{"formula": "ZnHfO3", "sg": "R-3, #148", "xc": "LDA+U", "CBM effective mass [m₀]": 1.75}